DFT results

CaIrCoSi2 [I-4m2, #119], neutral calcium-on-iridium antisite, 25-atom simulation cell, with respect to the elemental phases | LDA (remark: doubtful: it includes the strain energy of another functional's geometry) | defect formation enthalpy ΔH_f 3.92 eV